HSEsol predicts that NdTiSbO6 (P-1) has a calculated density of 5.87 g cm⁻³.

r2SCAN+rVV10 gives monoclinic La$_2$NiCl$_4$ (lanthanum nickel chloride) (P2$_1$/m, monoclinic) a calculated density of 4.58 g cm⁻³, an energy above the lowest-energy combination of other phases of 150 meV/atom and an atomisation energy per atom of 4.74 eV per atom.

r2SCAN predicts that triclinic NbMoAs$_2$S$_4$ (P$\bar{1}$, triclinic) has a calculated density of 4.59 g cm⁻³, an energy above the lowest-energy combination of other phases of 20 meV/atom, an atomisation energy per atom of 4.50 eV per atom and an electronic density of states at the Fermi level N(E$_F$) of 0.34 per eV per atom.

r2SCAN predicts that monoclinic Sn$_2$Ta$_2$O$_7$ (tin tantalum oxide) (P2/c, monoclinic) has a calculated density of 6.89 g cm⁻³, an energy above the lowest-energy combination of other phases of 34 meV/atom and an atomisation energy per atom of 6.31 eV per atom. In the lab, Sn2Ta2O7 (sukulaite, Fd-3m) shows a density of 8.33 g/cm³ (synthetic).

r2SCAN predicts that tetragonal Co$_2$Si (dicobalt silicide) (I4/mcm, tetragonal) has a calculated density of 7.37 g cm⁻³, an energy above the lowest-energy combination of other phases of 164 meV/atom, an atomisation energy per atom of 4.84 eV per atom and an electronic density of states at the Fermi level N(E$_F$) of 0.27 per eV per atom. In experiments on Co2Si (α (orthorhombic), Pnma), the density is 7.42 g/cm³.

r2SCAN gives orthorhombic Na$_4$PtOS$_2$ (Pbam, orthorhombic) a calculated density of 4.31 g cm⁻³, an energy above the lowest-energy combination of other phases of 102 meV/atom and an atomisation energy per atom of 3.51 eV per atom.

r2SCAN+rVV10 predicts that cubic Os$_3$Ge$_3$As$_4$ (Im$\bar{3}$m, cubic) has a calculated density of 10.96 g cm⁻³, an energy above the lowest-energy combination of other phases of 169 meV/atom, an atomisation energy per atom of 5.02 eV per atom and an electronic density of states at the Fermi level N(E$_F$) of 0.21 per eV per atom.

r2SCAN+U gives triclinic GdYBi$_{22}$Cu$_8$O$_{48}$ (P1, triclinic) a calculated density of 8.63 g cm⁻³ and an energy above the lowest-energy combination of other phases of 75 meV/atom.

r2SCAN gives rhombohedral Sc$_3$AgSb$_2$Te$_2$ (R3m, rhombohedral) a calculated density of 5.64 g cm⁻³, an energy above the lowest-energy combination of other phases of 64 meV/atom, an atomisation energy per atom of 4.08 eV per atom and an electronic density of states at the Fermi level N(E$_F$) of 0.14 per eV per atom.

r2SCAN predicts that orthorhombic Tl$_3$InZr$_2$O$_{10}$ (thallium indium zirconium oxide) (Pmc2$_1$, orthorhombic) has a calculated density of 8.14 g cm⁻³, an energy above the lowest-energy combination of other phases of 80 meV/atom and an atomisation energy per atom of 5.01 eV per atom.

r2SCANh gives Ca15Zn4BeO20 (P1) a calculated density of 3.82 g cm⁻³.

r2SCAN gives monoclinic Nb$_2$VSe$_4$ (niobium vanadium selenide) (P2$_1$/m, monoclinic) a calculated density of 6.02 g cm⁻³, an energy above the lowest-energy combination of other phases of 54 meV/atom, an atomisation energy per atom of 4.97 eV per atom and an electronic density of states at the Fermi level N(E$_F$) of 0.47 per eV per atom.